Calculated properties

amorphous In-Ga oxide (In:Ga = 1:5), Ga atom (neighbours O at 1.81, 1.87 and 1.88 Å; H at 1.62 Å; nearest metal Ga at 3.09 Å; 1.62 Å from the defect) at an O vacancy holding two H (charge +2; as one H on metal and a hydroxyl; the missing O was bonded to 1 In and 2 Ga; nearest metals Ga at 1.8 Å, Ga at 1.9 Å, In at 2.5 Å, Ga at 3.2 Å and Ga at 3.6 Å) by r²SCAN (remark: not checked against measurements; a learned potential made the glass; without the cell's charged background, about 0.2 eV higher per unit of positive charge; with the core hole its sign may differ) -> Ga 1s binding energy shift without final-state effects, relative to the Ga average in the defect-free film 0.75 eV, defect-induced initial-state shift in the Ga 1s binding energy of the same atom 1.20 eV
amorphous-phase Hf₂Si₂O₅N₂, reaction Hf-O + HCl → Hf-Cl + H-O of one molecule with one Hf-O bond, at one 1.96 Å bond picked for a low product, with the attacked Hf bonded to 6 O, and the leaving O to 2 Hf at an angle of 147° to the bond by rev-vdW-DF2 on r2SCAN+rVV10 geometries (remark: the same calculation in r2SCAN+rVV10 missed its lab check on reaction energies; a learned potential made the glass; other bonds change too; the search is unsure in glasses with a metal; the molecule splits at another bond first; the attacked bond doesn't fully break) -> reaction energy relative to the gas-phase molecule and the pristine glass (negative = exothermic) -1.68 eV
atomic N on the Ni/Si-terminated NiSi(010) surface, axes b < a < c, 1.7 N atoms/nm², most stable site by r2SCAN+rVV10 on rescaled rev-vdW-DF2 geometries (remark: the same calculation in rev-vdW-DF2 missed its lab check on pure metals) -> nitrogen adsorption energy ΔE_ads referenced to NH₃(g) − 3/2 H₂(g) (negative values are exothermic) -0.24 eV
4H-carborundum, complex of a Si vacancy and the O interstitial (V(Si)–Oᵢ), on the hexagonal site of Si, net spin 0 μB at charge 0 and 1 μB at charge -1 by HISS (remark: the same atoms are lower as another defect; the spin is unsure; may be a broken-symmetry spin state) -> configuration coordinate displacement ΔQ for the 0/-1 transition 1.62 amu^½ Å, maximum atomic displacement between charge states 0 and -1 0.33 Å